| Compound | Space group | Theory | Remark | Energy of mixing ΔE_mix (reference states: CsTlBr3 and CsTlI3, both in space group Pm-3m) [meV atom⁻¹] |
|---|---|---|---|---|
| CsTlI2Br | P4/mmm | DFT (PBE) | doubtful: the cell and its end members may not have kept one structure | 2.824 |